Calculated properties

| crystal | symmetry | system | theory | remark | result |
|---|---|---|---|---|---|
| BaCd₂Sb₂ | P-3m1 | neutral cadmium interstitial, simulation box of 30 atoms | PBEsol | - | largest host-atom relaxation distance 0.107 Å |
| In₆Al (100) surface | C2/m | 11.7 Å slab | PW91 | - | vacuum work function 3.90 eV |
| Co3Al4 | C2/m | (001) surface, 9.0 Å film | PBEsol | - | average nearest-neighbor distance 2.363 Å; slab thickness between the outermost nuclei 7.412 Å; min. internuclear distance 2.337 Å |
| AlIn2GaN4 | Cm | - | HSE06 | - | computed band gap 1.81 eV |
| GeBi₃SbTe₇ | P3m1 | neutral vacancy on the tellurium sublattice (site 3 of 7), 36 atoms per supercell, pure elements as reference | SevenNet-l3i5 (machine-learned potential) | doubtful: it includes the strain energy of another functional's geometry | energy of formation 1.19 eV |
| NbMoS₄ | Cm | sulfur-site tellurium (site 3 of 4), on 1 of 24 sublattice sites | r2SCAN+D3(BJ) | - | electronic density of states near the Fermi level (within about 0.4 eV) 0.476 states/eV per atom |
| ordered Ga₀.₅Al₀.₅As (100) surface | Pmn2₁ | 8.0 Å slab | r²SCAN | - | valence band maximum below the vacuum level 5.45 eV |
| Ge5Si3 | P3m1 | As substituting for Ge (site 5 of 5), 1 in 20 | GFN1-xTB (tight binding) | - | computed width of the largest electronic gap close to EF 0.226 eV; computed energy of the lowest unoccupied state relative to the highest occupied state 0.000 eV |